Simulation summary

Formula	Theory	Shortest distance across the interface [Å]	Interfacial dipole shift [eV]
Zr3AlN(001) on a SrHBr(001) substrate	r2SCAN+rVV10	2.83	0.70